Computed values

When Fe₂Ni₁₀AsP (I4/mmm) is calculated with GGA-PBEsol, the energy of mixing from FeNi5P and FeNi5As in the P4/mmm structure is 7.693 meV/atom.